## a single Fe adatom at a close-packed step of Nb(110)
transition-state theory on PBEsol results
remark: the same calculation in r2SCAN+rVV10 missed its lab check on barriers; the adatom is metastable, as it's lower once it enters or rearranges the surface
rate per path of hopping along the step's foot (25 °C): 650000 s⁻¹
rate per path of hopping along the step's foot (100 °C): 1.4e+07 s⁻¹
rate per path of hopping along the step's foot (250 °C): 4.5e+08 s⁻¹
rate per path of hopping along the step's foot (400 °C): 3.2e+09 s⁻¹

## single Sb adatom at a type-A step edge (square microfacet) of Cu(111)
transition-state theory on r2SCAN+rVV10 results
remark: this method missed its lab check on barriers
rate per path of hopping along the step's foot (25 °C): 3.9e+06 s⁻¹
rate per path of hopping along the step's foot (100 °C): 5.7e+07 s⁻¹
rate per path of hopping along the step's foot (250 °C): 1.2e+09 s⁻¹
rate per path of hopping along the step's foot (400 °C): 6.6e+09 s⁻¹

## adsorbed Ru monomer at a type-B step (triangular microfacet) on Hf(0001)
transition-state theory on RPBE with PBEsol's prefactor results
remark: the same calculation in r2SCAN+rVV10 missed its lab check on barriers; the adatom is metastable, as it's lower once it enters or rearranges the surface; only a scale, as the barrier is under 3 kT
rate per path of hopping along the step's foot (250 °C): 1.9e+11 s⁻¹
rate per path of hopping along the step's foot (400 °C): 3.4e+11 s⁻¹

## a single Mg adatom at a B step (with a triangular microfacet) of Mg(0001)
transition-state theory on PBEsol with r2SCAN+rVV10's prefactor results
remark: the same calculation in r2SCAN+rVV10 missed its lab check on barriers
rate per path of hopping along the step's foot (25 °C): 8.9e+09 s⁻¹
rate per path of hopping along the step's foot (100 °C): 2.8e+10 s⁻¹
rate per path of hopping along the step's foot (250 °C): 1e+11 s⁻¹

## a single Mn adatom at an A step (with a square microfacet) of Rh(111)
transition-state theory on PBEsol results
remark: the same calculation in r2SCAN+rVV10 missed its lab check on barriers
rate per path of hopping along the step's foot (25 °C): 35000 s⁻¹
rate per path of hopping along the step's foot (100 °C): 1.5e+06 s⁻¹
rate per path of hopping along the step's foot (250 °C): 1.1e+08 s⁻¹
rate per path of hopping along the step's foot (400 °C): 1.1e+09 s⁻¹

## single Rh adatom at a type-A step edge (square microfacet) of Ag(111)
transition-state theory on r2SCAN+rVV10 results
remark: this method missed its lab check on barriers; the adatom is metastable, as it's lower once it enters or rearranges the surface
rate per path of hopping along the step's foot (25 °C): 10000 s⁻¹
rate per path of hopping along the step's foot (100 °C): 550000 s⁻¹
rate per path of hopping along the step's foot (250 °C): 5.1e+07 s⁻¹
rate per path of hopping along the step's foot (400 °C): 6.3e+08 s⁻¹

## Fe adatom at a close-packed V(110) step
transition-state theory on r2SCAN+rVV10 with PBEsol's prefactor results
remark: this method missed its lab check on barriers; the adatom is metastable, as it's lower once it enters or rearranges the surface; functionals disagree on its spin
rate per path of hopping along the step's foot (25 °C): 4e+07 s⁻¹
rate per path of hopping along the step's foot (100 °C): 4.2e+08 s⁻¹
rate per path of hopping along the step's foot (250 °C): 6e+09 s⁻¹
rate per path of hopping along the step's foot (400 °C): 2.6e+10 s⁻¹

## a single Bi adatom at an A step (with a square microfacet) of Os(0001)
transition-state theory on PBEsol with r2SCAN+rVV10's prefactor results
remark: the same calculation in r2SCAN+rVV10 missed its lab check on barriers
rate per path of hopping along the step's foot (25 °C): 460 s⁻¹
rate per path of hopping along the step's foot (100 °C): 41000 s⁻¹
rate per path of hopping along the step's foot (250 °C): 6.9e+06 s⁻¹
rate per path of hopping along the step's foot (400 °C): 1.2e+08 s⁻¹

## Pt adatom at a close-packed Au(100) step
transition-state theory on r2SCAN+rVV10 results
remark: this method missed its lab check on barriers; the search for paths was incomplete; the adatom is metastable, as it's lower once it enters or rearranges the surface; a saddle lies slightly off the traced path
rate per path of hopping along the step's foot (25 °C): 10 s⁻¹
rate per path of hopping along the step's foot (100 °C): 2100 s⁻¹
rate per path of hopping along the step's foot (250 °C): 900000 s⁻¹
rate per path of hopping along the step's foot (400 °C): 2.6e+07 s⁻¹

## adsorbed In monomer at a type-B step (triangular microfacet) on Zn(0001)
transition-state theory on PBEsol with r2SCAN+rVV10's prefactor results
remark: the same calculation in r2SCAN+rVV10 missed its lab check on barriers; only a scale, as the barrier is under 3 kT
rate per path of hopping along the step's foot (25 °C): 6.2e+10 s⁻¹
rate per path of hopping along the step's foot (100 °C): 1.1e+11 s⁻¹
rate per path of hopping along the step's foot (250 °C): 2e+11 s⁻¹
rate per path of hopping along the step's foot (400 °C): 2.8e+11 s⁻¹

## single Ni adatom at a type-A step edge (square microfacet) of Pt(111)
transition-state theory on PBEsol results
remark: the same calculation in r2SCAN+rVV10 missed its lab check on barriers; a lower route may have been missed
rate per path of hopping along the step's foot (25 °C): 0.14 s⁻¹
rate per path of hopping along the step's foot (100 °C): 79 s⁻¹
rate per path of hopping along the step's foot (250 °C): 110000 s⁻¹
rate per path of hopping along the step's foot (400 °C): 6.1e+06 s⁻¹

## Bi adatom at a close-packed Al(100) step
transition-state theory on PBEsol with r2SCAN+rVV10's prefactor results
remark: the same calculation in r2SCAN+rVV10 missed its lab check on barriers
rate per path of hopping along the step's foot (25 °C): 2.2e+06 s⁻¹
rate per path of hopping along the step's foot (100 °C): 3.4e+07 s⁻¹
rate per path of hopping along the step's foot (250 °C): 7.5e+08 s⁻¹
rate per path of hopping along the step's foot (400 °C): 4.1e+09 s⁻¹

## a single Ni adatom at a B step (with a triangular microfacet) of Ir(111)
transition-state theory on r2SCAN+rVV10 results
remark: this method missed its lab check on barriers; the search for paths was incomplete; a saddle lies slightly off the traced path
rate per path of hopping along the step's foot (25 °C): 140 s⁻¹
rate per path of hopping along the step's foot (100 °C): 15000 s⁻¹
rate per path of hopping along the step's foot (250 °C): 2.9e+06 s⁻¹
rate per path of hopping along the step's foot (400 °C): 5.5e+07 s⁻¹

## adsorbed Mg monomer at a type-B step (triangular microfacet) on Ru(0001)
transition-state theory on PBEsol results
remark: the same calculation in r2SCAN+rVV10 missed its lab check on barriers
rate per path of hopping along the step's foot (25 °C): 4.9e+07 s⁻¹
rate per path of hopping along the step's foot (100 °C): 4.4e+08 s⁻¹
rate per path of hopping along the step's foot (250 °C): 5.5e+09 s⁻¹
rate per path of hopping along the step's foot (400 °C): 2.2e+10 s⁻¹

## a single Hf adatom at an A step (with a square microfacet) of Pd(111)
transition-state theory on PBEsol results
remark: the same calculation in r2SCAN+rVV10 missed its lab check on barriers; the adatom is metastable, as it's lower once it enters or rearranges the surface
rate per path of hopping along the step's foot (25 °C): 54 s⁻¹
rate per path of hopping along the step's foot (100 °C): 7600 s⁻¹
rate per path of hopping along the step's foot (250 °C): 2.2e+06 s⁻¹
rate per path of hopping along the step's foot (400 °C): 4.9e+07 s⁻¹

## Rh adatom at a close-packed Ni(100) step
transition-state theory on r2SCAN+rVV10 with RPBE's prefactor results
remark: this method missed its lab check on barriers
rate per path of hopping along the step's foot (25 °C): 1200 s⁻¹
rate per path of hopping along the step's foot (100 °C): 96000 s⁻¹
rate per path of hopping along the step's foot (250 °C): 1.4e+07 s⁻¹
rate per path of hopping along the step's foot (400 °C): 2.2e+08 s⁻¹

## single Ir adatom at an A step (with a square microfacet) of fcc Co(111)
transition-state theory on RPBE results
remark: the same calculation in r2SCAN+rVV10 missed its lab check on barriers
rate per path of hopping along the step's foot (25 °C): 230000 s⁻¹
rate per path of hopping along the step's foot (100 °C): 5.9e+06 s⁻¹
rate per path of hopping along the step's foot (250 °C): 2.4e+08 s⁻¹
rate per path of hopping along the step's foot (400 °C): 1.9e+09 s⁻¹